Calculated properties

[RPBE//rev-vdW-DF2] surface reaction C₂H₄(ad) → 2 CH₂(ad) on the Si-terminated (011) face of IrSi (lattice constants b < a < c): activation energy (Ea) relative to the adsorbed reactant state = 1.54 eV, TS energy vs. gas-phase reactant = 1.07 eV
[HSE06-D3(BJ)//r²SCAN+rVV10] Cu₂O(100) with 5.6 bridging OH/nm² (model of native copper oxide), reaction O-H* + MoCl5 → O-MoCl4* + HCl at a full inhibitor layer of acetic acid (bound by AcOH + OH* → C2H3O2* + H2O; 5.6 per nm²), less one molecule per cell,, supercell area of 1.43 nm² (remark: not checked against measurements; an unconfirmed saddle): energy of the transition state with respect to the separated reactants = -0.24 eV, transition-state energy relative to the adsorbed state = 1.28 eV, change in transition-state energy due to the inhibitor (inhibited − uninhibited, most favorable site on each) = 1.77 eV
[r2SCAN] a-Ga₂O₃, Ga atom (bonded to 5 O; to 4 O without the defect; 2.56 Å from the defect) at interstitial H (charge -1; as a hydroxyl; nearest metals Ga at 2.6 Å, Ga at 2.6 Å, Ga at 2.8 Å, Ga at 2.8 Å and Ga at 2.9 Å) (remark: not checked against measurements; a learned potential made the glass; metals trap two of the electrons, and in HSE06 such forms are almost never as stable as charge +1; without the cell's charged background, about 0.2 eV higher per unit of positive charge; with the core hole its sign may differ): initial-state gallium 1s core-electron binding energy minus its mean value in the film without defects = 0.17 eV, change in the atom's initial-state Ga 1s binding energy on introducing the defect = 0.01 eV
[rev-vdW-DF2] atomic O adsorbed on Ir(111) precovered with 5.0 O per nm², 1.61 nm² cell: shortest O–Ir bond length between adsorbate and surface = 2.02 Å
[r2SCAN] F-43m InP host with cadmium incorporated at 1.56% of the indium lattice positions (3.1×10²⁰ cm⁻³), periodic impurity array (q = 0), undoped r2SCAN+rVV10 latt. params., w/o SOC (remark: not checked against measurements): root-mean-square matrix element for hole scattering by dopants, multiplied by the cell volume, at wavevector transfer 0.46 Å⁻¹ and 0.16 eV from the band edge = 48 eV Å³
[HSE06 on r²SCAN geometries] low-density amorphous structure of InGaZnO₄ at 4.75 grams per cubic centimetre, Zn atom (bonded to 4 O; 2.47 Å from the defect) at interstitial H (charge +1; as a hydroxyl; nearest metals Zn at 2.5 Å, Ga at 2.6 Å, Zn at 2.6 Å, In at 2.6 Å and In at 2.8 Å) (remark: such values missed their lab check; a learned potential made the glass): zinc-67 quadrupolar coupling C_Q = 26.8 MHz
[LDA] antipolar Pbca phase of Hf₀.₅Zr₀.₅O₂ with 6.25% of the cations replaced by Gd, another 3.12% by Si and 1.56% of the O atoms removed for charge compensation, relaxed lattice parameters and positions (zero stress), one Zr₁₅Hf₁₄Gd₂SiO₆₃ SQS, no configurational averaging (remark: not checked against measurements): smallest of the three pseudocubic lattice parameters = 4.990 Å, intermediate pseudocubic lattice parameter = 5.037 Å, longest pseudocubic lattice constant = 5.190 Å
[transition-state theory on r²SCAN+rVV10] pristine Co(0001), MoO2Cl2 adsorbed on a full inhibitor layer of 3-hexyne (bound by hexyne → C6H9* + ½ H2; 3.4 per nm²), supercell area of 1.47 nm² (remark: not checked against measurements; with estimated vibrations): activation energy of non-dissociative desorption at 400 °C (Arrhenius) = 0.71 eV, log10(ν_des / s⁻¹) for desorption of the intact molecule at 400 °C = 17.2, common logarithm of k_des in s⁻¹ for the molecularly adsorbed species leaving intact at 250 °C = 10.3, common logarithm of k_des in s⁻¹ for the molecularly adsorbed species leaving intact at 400 °C = 11.9, common logarithm of k_des in s⁻¹ for the molecularly adsorbed species leaving intact at 550 °C = 12.8